Simulation summary

According to LDA, MgZn₃Sb₂S (space group P4/mmm, #123) has a density of states within about 0.2 eV of the Fermi level of 0.318 states/eV per atom.

According to LDA, Cu₂Zn₃O₅ (space group R3m, #160) (fixed Cd₂Zn₃O₅ cell) has a density of states within about 0.2 eV of the Fermi level of 0.615 states/eV per atom and a largest spin moment on one atom of 0.002 μB.

At the PBE level, BaCaCr2O6 (space group P4/mmm) (no spin) shows a density of states within about 0.2 eV of the Fermi level of 0.581 states/eV per atom.

At the PBE level, PdNiP (space group P-62m) shows a density of states within about 0.2 eV of the Fermi level of 0.662 states/eV per atom.